First-principles data

formula, symmetry, case, theory, remark, result
α-cristobalite SiO2 (101) with silanol number αOH = 4.9 nm⁻² (single silanols), -, "C atom (in C2H3Cl2HfO2; bonded to 3 H and C) of the adsorbed product of the step O-HfCl3* + AcOH → O-HfCl2(OAc)* + HCl (earlier: HfCl4 binds at O-H and loses Cl as HCl), 0.61 nm⁻² coverage", PBEsol ΔSCF on r2SCAN+rVV10 geometries, not checked against measurements; the product may have lower forms, ΔBE(C 1s) vs. C bonded to 3 H and C in AcOH(g) -0.31 eV
"hydroxylated α-Al2O3(0001) (5.1 terminal OH/nm², 5.1 bridging OH/nm²)", -, "C atom (bonded to H and 2 C; one of 3 alike) of intact adsorbed pyridine, 0.73 nm⁻² coverage", HSE06 ΔSCF on r2SCAN+rVV10 geometries, not checked against measurements; a bond of the surface opens, "shift in C 1s binding energy relative to C with H and 2 C neighbours in gas-phase pyridine, averaged over 3 such atoms 0.64 eV"
pristine β-Si3N4(0001), -, "C atom (bonded to N and 3 C; C-N 1.50 Å, C-C 1.53 Å) of intact adsorbed W(NtBu)2(NMe2)2, 0.67 nm⁻² coverage", PBEsol ΔSCF on r2SCAN+rVV10 geometries, "not checked against measurements; the surface is metastable, as it has a lower form; partly dissociated, with a bond stretched by over 18%", core-level C 1s binding-energy shift (relative to C bonded to N and 3 C in gaseous W(NtBu)2(NMe2)2) 0.43 eV
pristine (-111) facet of m-ZrO2, -, "C atom (bonded to 3 H and N; one of 6 alike) of intact adsorbed ZrCp(NMe2)3, 0.75 nm⁻² coverage", r2SCAN ΔSCF on r2SCAN+rVV10 geometries, not checked against measurements, C 1s core-level shift relative to C bonded to 3 H and N in gas-phase ZrCp(NMe2)3 -0.22 eV; initial-state part of the C 1s shift (relative to C bonded to 3 H and N in gaseous ZrCp(NMe2)3) 0.97 eV; core-hole screening (final-state) term of the C 1s binding energy shift w.r.t. C with 3 H and one N neighbors in gas-phase CpZr(NMe2)3 -1.19 eV
pristine (-111) facet of m-HfO2, -, "C atom (in C2F3O2; bonded to 3 F and C) of reacted CF3COOH (split into C2F3O2 (on Hf) and H (on O)), 0.76 nm⁻² coverage", PBEsol ΔSCF on r2SCAN+rVV10 geometries, not checked against measurements; other products may be lower, ΔBE(C 1s) vs. C bonded to 3 F and C in CF3COOH(g) -1.62 eV
Si(100)-(2×1) slab with one OH at the same end of every dimer in a row and one H at the opposite end, -, "C atom (in a molecule with no bond to the surface; bonded to 3 H and C; one of 3 alike) of intact adsorbed NEt3, 0.85 nm⁻² coverage", r2SCAN ΔSCF on r2SCAN+rVV10 geometries, "not checked against measurements; the surface is metastable, as it has a lower form", core-level C 1s binding-energy shift (relative to C bonded to 3 H and C in gaseous NEt3) -0.65 eV; initial-state part of the C 1s shift (relative to C bonded to 3 H and C in gaseous NEt3) 0.51 eV; final-state (screening) part of the C 1s shift (relative to C bonded to 3 H and C in gaseous NEt3) -1.16 eV
clean GaN(10-10), -, "C atom (in C3H7O; bonded to H, O and 2 C) of reacted iPrOH (split into C3H7O (on Ga) and H (on N)), 1.01 nm⁻² coverage", r2SCAN ΔSCF on r2SCAN+rVV10 geometries, not checked against measurements; other products may be lower, "ΔEB(C 1s) relative to C(H, O, 2 C) in gaseous iPrOH -1.70 eV; initial-state part of the C 1s shift (relative to C bonded to H, O and 2 C in gaseous iPrOH) -0.13 eV; final-state (screening) part of the C 1s shift (relative to C bonded to H, O and 2 C in gaseous iPrOH) -1.57 eV"
bare MgO(100), -, "C atom (in a molecule with no bond to the surface; bonded to 3 H and C; one of 2 alike) of intact adsorbed Ru(EtCp)2, coverage 0.71 per nm²", PBEsol ΔSCF on r2SCAN+rVV10 geometries, not checked against measurements, core-level C 1s binding-energy shift (relative to C bonded to 3 H and C in gaseous Ru(EtCp)2) -0.83 eV
"hydroxylated w-ZnO(10-10), 3.0 OH_t + 3.0 OH_b + 3.0 H2O per nm²", -, "C atom (in C3H9Si; bonded to 3 H and Si; one of 3 alike) of the adsorbed product of the step O-H* + SiMe3(NMe2) → O-SiMe3* + HNMe2, 0.75 nm⁻² coverage", r2SCAN ΔSCF on r2SCAN+rVV10 geometries, not checked against measurements; the product may have lower forms, "C 1s BE shift referenced to C attached to 3 H and one Si in TMSDMA vapor -1.04 eV; initial-state component of the C 1s chemical shift with respect to C with one Si and 3 H neighbours in N,N-dimethyltrimethylsilylamine vapour -0.18 eV; final-state contribution to the C 1s core-level shift relative to C bonded to 3 H and Si in gas-phase SiMe3(NMe2) -0.86 eV"
4H-SiC(11-20) with an overlayer of SiO2, -, C atom (bonded to 1 C at 1.53 Å and 3 Si at 1.94 to 1.99 Å; 1.7 Å from the defect's centre; 5.4 Å into the 4H-SiC from the interface) at a Si vacancy (charge +2; 5.3 Å into the 4H-SiC from the interface) in a stack, r2SCAN ΔSCF on HSE06 geometries, atoms' shifts narrowly missed their lab check; one small model of the interface; atoms move off their sites, C 1s binding energy shift with respect to the same atom without the defect 1.73 eV
HfZrO4 (hafnium zirconate), #7, "carbon atom occupying an oxygen lattice site neighboring a tantalum atom occupying a hafnium lattice site, polar orthorhombic phase, Hf and Zr in alternate (001) planes, charge +3, on the O site with 2 Hf at 2.04 to 2.13 Å and 1 Zr at 2.17 Å, atom: C with 2 O at 1.49 to 1.51 Å, 1 Ta at 2.04 Å and 1 Hf at 2.29 Å, part of the defect", PBEsol ΔSCF on r2SCAN geometries, such values missed their lab check, C 1s core-level shift with respect to C_O in the -2 charge state 5.58 eV
(2×2)-O_hcp/Ru(0001) at θ_O = 0.25, -, "C atom (bonded to 3 H and N; one of 8 alike) of intact adsorbed Hf(NMe2)4, 0.99 nm⁻² coverage", r2SCAN ΔSCF on r2SCAN+rVV10 geometries, not checked against measurements, "core-level C 1s binding-energy shift (relative to C bonded to 3 H and N in gaseous Hf(NMe2)4, a mean over 8 such atoms, after adding the adsorbate-free surface's work function) -0.73 eV; initial-state part of the C 1s shift (relative to C bonded to 3 H and N in gaseous Hf(NMe2)4, a mean over 8 such atoms, after adding the adsorbate-free surface's work function) 1.06 eV; final-state (screening) part of the C 1s shift (relative to C bonded to 3 H and N in gaseous Hf(NMe2)4, a mean over 8 such atoms, after adding the adsorbate-free surface's work function) -1.79 eV"
bare Cu(111) surface, -, "C atom (in C3H9Si; bonded to 3 H and Si; one of 3 alike) of the adsorbed product of the step SiHMe3 → SiMe3* + H*, 1.14 nm⁻² coverage", r2SCAN ΔSCF on r2SCAN+rVV10 geometries, not checked against measurements; the product may have lower forms, "core-level C 1s binding-energy shift (relative to C bonded to 3 H and Si in gaseous SiHMe3, after adding the adsorbate-free surface's work function) -1.51 eV; initial-state part of the C 1s shift (relative to C bonded to 3 H and Si in gaseous SiHMe3, after adding the adsorbate-free surface's work function) 0.80 eV; final-state (screening) part of the C 1s shift (relative to C bonded to 3 H and Si in gaseous SiHMe3, after adding the adsorbate-free surface's work function) -2.31 eV"
4H-SiC, P63mc, "vanadium (V, which isn't a vacancy) on Si's site next to interstitial F, 4H polytype, charge 0, on the Si site with 4 C at 1.89 to 1.90 Å, atom: C with 3 Si at 1.86 to 1.93 Å, 1 V at 1.97 Å and 1 F at 2.28 Å, 2.0 Å from the defect", PBEsol ΔSCF on r2SCAN geometries, such values missed their lab check, ΔEB(C 1s) relative to the same site in the perfect lattice -0.05 eV; C 1s binding energy minus its site-averaged value in the defect-free lattice -0.07 eV
clean C54-TiSi2(001) slab, -, "C atom (bonded to H, 2 C and Ru; one of 3 alike) of intact adsorbed RuCp2, 0.64 nm⁻² coverage", PBEsol ΔSCF on r2SCAN+rVV10 geometries, "not checked against measurements; the thin slab distorts; the surface is metastable, as it has a lower form; partly dissociated, with a bond stretched by over 18%; a bond of the surface opens", "vacuum-referenced C 1s binding-energy shift (work function of the adsorbate-free surface added) vs. C bonded to H, 2 C and Ru in gas-phase bis(cyclopentadienyl)ruthenium -2.09 eV"
"Si0.5Ge0.5(100)-(2×1), with one H on each dimer atom", -, "C atom (in C6H18AlN3; bonded to 3 H and N; C-N 1.49 Å; one of 2 alike) of reacted Al(NMe2)3 (inserted into a surface Ge-Si bond), coverage 0.82 per nm²", PBEsol ΔSCF on r2SCAN+rVV10 geometries, not checked against measurements; one random arrangement of the alloy; other products may be lower, C 1s core-level shift (CLS) with respect to carbon bonded to 3 H and one N in the free tris(dimethylamido)aluminium molecule -0.51 eV
bare Mo(110), -, "C atom (in C14H20HfO; bonded to 3 H and Hf, and to 2 Mo of the surface) of reacted Hf(MeCp)2Me(OMe) (rearranged), coverage 0.65 per nm²", RPBE ΔSCF on r2SCAN+rVV10 geometries, not checked against measurements; other products may be lower, "core-level C 1s binding-energy shift (relative to C bonded to 3 H and Hf in gaseous Hf(MeCp)2Me(OMe), after adding the adsorbate-free surface's work function) 0.23 eV"
bare Co(0001) surface, -, "C atom (in C6H18N3Ti; bonded to 3 H and N; one of 6 alike) of the adsorbed product of the step Ti(NMe2)4 → Ti(NMe2)3* + NMe2*, 1.19 nm⁻² coverage", PBEsol ΔSCF on r2SCAN+rVV10 geometries, "not checked against measurements; the product may have lower forms; the hole is probably overscreened in this small cell; a charge-transfer final state, so the main line may lie higher", "core-level C 1s binding-energy shift (relative to C bonded to 3 H and N in gaseous Ti(NMe2)4, a mean over 8 such atoms, after adding the adsorbate-free surface's work function) 0.27 eV"
"TiO2(001) (anatase, hydroxylated, terminal OH at 4.7 nm⁻²)", -, "C atom (bonded to 3 H and C) of intact adsorbed Si(nPr)Cl3, 0.78 nm⁻² coverage", PBEsol ΔSCF on r2SCAN+rVV10 geometries, not checked against measurements; the real surface's full reconstruction is left out, core-level C 1s binding-energy shift (relative to C bonded to 3 H and C in gaseous Si(nPr)Cl3) -1.05 eV
H–Ge(100)(2×1) with one Ge–H bond per dimer atom, -, "C atom (in C4H12NSi; bonded to 2 H, N and C; one of 2 alike) of the adsorbed product of the step Ge-H* + SiH2(NEt2)2 → Ge-SiH2(NEt2)* + HNEt2, 0.78 nm⁻² coverage", r2SCAN ΔSCF on r2SCAN+rVV10 geometries, not checked against measurements; the product may have lower forms, "ΔBE C 1s vs. C bonded to 2 H, N and C in SiH2(NEt2)2(g) -0.63 eV; initial-state part of the C 1s shift (relative to C bonded to 2 H, N and C in gaseous SiH2(NEt2)2) 0.56 eV; final-state (screening) part of the C 1s shift (relative to C bonded to 2 H, N and C in gaseous SiH2(NEt2)2) -1.19 eV"